First-principles data

compound	space group	case	method	DOS within ~0.4 eV of EF [states/eV per atom]
trigonal Ta2N	No. 162	boron on the nitrogen site (B_N) (site 2 of 2), 1 of 9 replaced	HSE	0.241
rhombohedral Ni2Cu2Al3	No. 160	palladium on the nickel site (Pd_Ni) (site 2 of 2), Pd doping level: 12.5%	OFR2	0.528